First-principles data

3-layer H-phase MoTe2 with the stacking sequence AbA-CaC-AbA (site letters run upward, cations lowercase and anions uppercase, external field D/ε0 measured along the upward surface normal, nuclei fixed) was studied in HSE06 on r2SCAN+rVV10 geometries (remark: not checked against measurements), where its calculated band gap E_g under a -2 V/nm external electric field equals 1.144 eV, its calculated band gap E_g under a 0 V/nm external electric field equals 1.423 eV and its calculated band gap E_g under a 2 V/nm external electric field equals 1.144 eV.
Within HSE06 on r2SCAN+rVV10 geometries, a 3-layer MoSe2 nanosheet with AbA CaC AbA interlayer registry (site letters run upward, cations lowercase and anions uppercase, external field D/ε0 measured along the upward surface normal, nuclei fixed) (remark: not checked against measurements) is found to have a calculated band gap E_g under a -2 V/nm external electric field of 1.433 eV, a calculated band gap E_g under a 0 V/nm external electric field of 1.627 eV and a calculated band gap E_g under a 2 V/nm external electric field of 1.433 eV.